{"formula": "MnFe5Co6", "sg": "C2/m", "case": "nickel at the cobalt position (next to 6 Fe and 2 Mn), substituted fraction x = 1/12", "xc": "PET-OMat-S (machine-learned potential)", "substitution energy E_sub [eV]": 0.22}
{"formula": "HfTeH2", "sg": "R3m", "case": "neutral hydrogen vacancy (site 1 of 2), 64 atoms per supercell, pure elements as reference", "xc": "HSE", "remark": "doubtful: it includes the strain energy of another functional's geometry", "ΔEf [eV]": 0.39}